Computed values

Formula & Symmetry & Theory & Result \\
\hline
Ca$_{2}$ZnSi$_{2}$ & C2/m & DFT-r2SCAN & log moment slope with log volume 1.25; hydrostatic bulk modulus 53.9 GPa \\
CaAu3Si2 & C2/m & DFT-r2SCAN & unscreened plasma energy of free electrons 4.31 eV; least unscreened plasma energy over polarisations 3.05 eV; lowest plasmon 13.64 eV; plasmonic quality −ε1/ε2 at 633 nm 0.36; sunlight absorbed by an opaque piece 39 %; daylight through a 10 nm film 32 % \\
ScInGa2 & P4/mmm & DFT-r2SCAN & absorption of a small sphere in water (400 to 700 nm) 12 μm²/μm³; absorption of a small sphere in water (700 to 1350 nm) 3.6 μm²/μm³ \\
Y$_{2}$RhIn & P4/mmm & DFT-r2SCAN & volume 23.4 Å³ per atom \\
MnHf(SO$_{4}$)$_{3}$ & R3c & r2SCAN+U & mean Bader charge (Mn) 1.69 e; mean Bader charge (Hf) 2.86 e; mean Bader charge (S) 4.15 e; mean Bader charge (O) -1.42 e \\
RbGaHfBr$_{6}$ & P$\bar{3}$1c & r2SCAN+rVV10 & nearest neighbours (Hf–Br) 2.61 Å; nearest neighbours (Ga–Br) 3.05 Å; nearest neighbours (Rb–Br) 3.35 Å \\
SrGe3 & I4/mmm & DFT-r2SCAN & mean Bader basin volume (Sr) 19.6 Å³; mean Bader basin volume (Ge) 23.9 Å³ \\
Cr$_{2}$Pt$_{9}$Sb & P4/mmm & DFT-r2SCAN & theoretical band gap 0.00 eV \\
Sr$_{2}$NiIr$_{2}$ & Immm & DFT-r2SCAN & interband ε2 (3 eV) 10; interband ε2 (5 eV) 6.5 \\
C$_{28}$H$_{40}$B$_{2}$N$_{8}$Ni & P$\bar{1}$ & r2SCAN + spin-orbit coupling & valence spin splitting 0.00 meV; valence spin splitting coefficient α 0.00 eV Å; conduction spin splitting 0.00 meV; conduction spin splitting coefficient α 0.00 eV Å \\
Ba$_{2}$RhZn$_{3}$ & Fmmm & DFT-r2SCAN & resistivity times mean free path along worst axis 27.7 ×10⁻¹⁶ Ω m² \\
BaCaAsCl & R3m & r2SCAN+rVV10 shifted to the HSE06 gap & theoretical onset above band gap 0.21 eV; onset of direct absorption at 10 per μm 2.42 eV; direct absorption at 589 nm 2.1 per μm; efficiency of an ideal solar cell 0.5 μm thick by direct absorption 18.3 % \\